formula	space group	case	functional	remark	result
CuSe2	Pnnm	(010) surface, 12.5 Å film	PBE	-	density of electronic states g(E) within roughly 0.2 eV on either side of the Fermi level 0.525 states/eV per atom
TiPtSi2	-	(010) film, about 9 Å thick (on the ordered crystal's own axes)	PBE	-	density of electronic states g(E) within roughly 0.2 eV on either side of the Fermi level 0.573 states/eV per atom
In	Im-3m	(110) surface, 10.7 Å film	PBE	doubtful	density of electronic states g(E) within roughly 0.2 eV on either side of the Fermi level 0.488 states/eV per atom
cobalt (Co)	-	(0001)-oriented film, around 10 angstroms thick, outermost cobalt swapped out for palladium	PBEsol	-	density of electronic states g(E) within roughly 0.2 eV on either side of the Fermi level 1.065 states/eV per atom; DOS spin polarization near E_F -65.03 %; maximum site-projected spin moment 1.784 μB
VReSi4	C2/m	(100) surface, 15.4 Å film	LDA	-	density of electronic states g(E) within roughly 0.2 eV on either side of the Fermi level 0.462 states/eV per atom
Nb2W3	C2/m	(110) facet, t_film = 12.8 Å	AM05	-	density of electronic states g(E) within roughly 0.2 eV on either side of the Fermi level 0.656 states/eV per atom
Li2AuNiO4	I-4m2	(100) facet, t_film = 6.5 Å	PBE	-	density of electronic states g(E) within roughly 0.2 eV on either side of the Fermi level 0.331 states/eV per atom
IrTe2	C2/m	-	PBEsol	-	density of electronic states g(E) within roughly 0.2 eV on either side of the Fermi level 0.221 states/eV per atom
rhenium ditelluride (ReTe2)	Pa-3	(110) facet, t_film = 9.2 Å	PBE	-	density of electronic states g(E) within roughly 0.2 eV on either side of the Fermi level 0.687 states/eV per atom
W2Mo5	C2/m	(110) facet, t_film = 8.7 Å	PBE	-	density of electronic states g(E) within roughly 0.2 eV on either side of the Fermi level 0.886 states/eV per atom
PtCoAl	I4mm	-	LDA	-	density of electronic states g(E) within roughly 0.2 eV on either side of the Fermi level 0.985 states/eV per atom; mean carrier speed at the Fermi energy 3.110 10⁵ m/s; maximum site-projected spin moment 0.000 μB
face-centered cubic aluminum	-	(110) facet, t_film = 4.3 Å	PBE	doubtful	density of electronic states g(E) within roughly 0.2 eV on either side of the Fermi level 0.468 states/eV per atom
FeB-type lanthanum monosilicide	-	(010) facet, t_film = 5.9 Å	r²SCAN	-	density of electronic states g(E) within roughly 0.2 eV on either side of the Fermi level 0.957 states/eV per atom
beta-LiPb	Pm-3m	(110) surface, 7.4 Å film	r²SCAN+D3(BJ)	-	density of electronic states g(E) within roughly 0.2 eV on either side of the Fermi level 0.306 states/eV per atom
ZrSeTe	P3m1	2D sheet, layer count 2	PBE+D3(BJ)	-	density of electronic states g(E) within roughly 0.2 eV on either side of the Fermi level 0.253 states/eV per atom
Hf2Ta3	C2/m	-	LDA	-	density of electronic states g(E) within roughly 0.2 eV on either side of the Fermi level 1.321 states/eV per atom
Pd4Co2Si3	Amm2	(010) facet, t_film = 20.6 Å	PBEsol	-	density of electronic states g(E) within roughly 0.2 eV on either side of the Fermi level 0.624 states/eV per atom; DOS spin polarization near E_F -28.73 %; maximum site-projected spin moment 0.761 μB
TiMo2	Fmmm	(010) facet, t_film = 9.1 Å	r²SCAN	-	density of electronic states g(E) within roughly 0.2 eV on either side of the Fermi level 0.995 states/eV per atom
Ti2CN	R-3m	(10-10) facet, t_film = 3.5 Å	r²SCAN	-	density of electronic states g(E) within roughly 0.2 eV on either side of the Fermi level 0.325 states/eV per atom
Li2ScAg2	C2/m	(110) surface, 10.4 Å film	revPBE	-	density of electronic states g(E) within roughly 0.2 eV on either side of the Fermi level 0.556 states/eV per atom
α-tungsten	-	(110) facet, t_film = 9.0 Å	WC	-	density of electronic states g(E) within roughly 0.2 eV on either side of the Fermi level 0.765 states/eV per atom
B1 titanium carbide	-	(001) facet, t_film = 6.4 Å	WC	-	density of electronic states g(E) within roughly 0.2 eV on either side of the Fermi level 0.194 states/eV per atom
LaScTe	P4/nmm	(100) facet, t_film = 6.7 Å	PBE	-	density of electronic states g(E) within roughly 0.2 eV on either side of the Fermi level 1.337 states/eV per atom
δ-AuSn	-	(10-10) facet, t_film = 18.8 Å	PBE	doubtful	density of electronic states g(E) within roughly 0.2 eV on either side of the Fermi level 0.350 states/eV per atom
MoSi2-type Au2Al	I4/mmm	(110) surface, 9.4 Å film	LDA	-	density of electronic states g(E) within roughly 0.2 eV on either side of the Fermi level 0.255 states/eV per atom
dibarium nitride (Ba2N)	R-3m	(11-20) facet, t_film = 4.0 Å	PBE	doubtful	density of electronic states g(E) within roughly 0.2 eV on either side of the Fermi level 0.489 states/eV per atom
TiGa3	-	(100)-oriented film, around 8 angstroms thick, outermost gallium swapped out for aluminum	PBEsol	-	density of electronic states g(E) within roughly 0.2 eV on either side of the Fermi level 0.738 states/eV per atom
Fe3Co	Cmmm	(010) facet, t_film = 8.1 Å	PBE	-	density of electronic states g(E) within roughly 0.2 eV on either side of the Fermi level 0.883 states/eV per atom; DOS spin polarization near E_F -50.16 %; maximum site-projected spin moment 2.742 μB
Pt2Ni	-	(0001) film, about 13 Å thick ({111} on the underlying cubic axes), with Rh for the outermost Pt	LDA	-	density of electronic states g(E) within roughly 0.2 eV on either side of the Fermi level 1.578 states/eV per atom; DOS spin polarization near E_F -26.14 %; maximum site-projected spin moment 0.893 μB
copper(II) selenide (CuSe)	P4/nmm	-	PBEsol+D3(BJ)+SOC	-	density of electronic states g(E) within roughly 0.2 eV on either side of the Fermi level 0.669 states/eV per atom; mean carrier speed at the Fermi energy 4.721 10⁵ m/s
B2 TiRu	Pm-3m	(110) surface, 6.5 Å film	PBEsol	-	density of electronic states g(E) within roughly 0.2 eV on either side of the Fermi level 0.751 states/eV per atom
ScTaFe	Fmmm	(110) facet, t_film = 6.8 Å	PBEsol	doubtful	density of electronic states g(E) within roughly 0.2 eV on either side of the Fermi level 1.343 states/eV per atom